Computed values

Al<sub>4</sub>GaInP<sub>6</sub> in C222 by DFT (r2SCAN) (remark: doubtful: it includes the strain energy of another functional's geometry) => formation energy referenced to the I-4m2 phases of GaAl<sub>2</sub>P<sub>3</sub> and InAl<sub>2</sub>P<sub>3</sub> 1.473 meV atom⁻¹